r2SCAN+rVV10 predicts that AuVO3 in C2/m has a static dielectric constant of 10.5.